Task: estimate the PBEsol result for MgRhIn2 in Cmcm.
Answer: density of states within about 0.4 eV of the Fermi energy 0.388 states/eV per atom

Q: What does HSE06 give for Bi substituting for Sb in Cu3SbS4 in Pmn21 (1 in 4)?
A: The density of states within about 0.4 eV of the Fermi energy is 0.297 states/eV per atom.